DFT results

## Zn$_2$MoO$_4$ (C2/c, monoclinic), +2.4% [010] uniaxial strain
r2SCAN results
length of lattice vector a: 7.846 Å
lattice constant b: 11.19 Å
length of lattice vector c: 4.766 Å
density: 5.116 g/cm3
average distance from each atom to its closest neighbor: 1.862 Å
shortest bond length from Mo to its first coordination sphere: 1.774 Å

## Hf$_2$IrAl$_5$ (C2/m, monoclinic), at the lattice parameters of Ti$_2$IrAl$_5$
r2SCAN results
average distance from each atom to its closest neighbor: 2.749 Å
mean Hf-site bond distance (CN = 12): 2.787 Å

## Pb2CaNP (P4/mmm)
HSE06 results
density of states within about 0.2 eV of the Fermi energy: 0.209 states/eV per atom

## ZrGe$_2$Si$_3$N$_8$ (Cc, monoclinic)
PBEsol results
remark: doubtful: two programs disagree under PBEsol
electron effective mass m*: 0.44 mₑ

## Nb$_2$CrMn$_3$Ni$_6$ (C2/m, monoclinic)
PBEsol results
remark: doubtful
average Ni-site bond length (first coordination sphere): 2.661 Å

## Na$_2$H$_4$InO$_4$I (P4/nmm, tetragonal)
SCAN results
hole effective mass (harmonic mean over directions): 1.382 mₑ

## In$_2$AgAu$_3$Sn$_3$ (P3m1, trigonal), shear strain of +4.5% between the [11-20] and [0001] directions
PBEsol results
strain energy E$_s$: 1.691 meV per atom
shear component of the stress tensor: 0.635 GPa

## monteponite (cadmium monoxide), (001) biaxial strain, ε = +0.8%
r²SCAN+D4 results
density of states within about 0.2 eV of the Fermi energy: 0.051 states/eV per atom